DFT results

| Crystal | System | Functional | Sb-As bond length of the newly formed bond in the product [Å] | C-Ga bond length of the newly formed bond in the product [Å] |
|---|---|---|---|---|
| clean GaAs(001)-β2(2×4) | reaction Sb(CH3)3(g) → Sb(CH3)2* + CH3* (dissociative adsorption; Sb(CH3)2 goes to the As atom and CH3 to the Ga atom) at a threefold atom at the trench's edge and the dimer atom that it bears (bare Ga and bare As), 2.55 nm² cell | r²SCAN+rVV10 | 2.64 | 1.97 |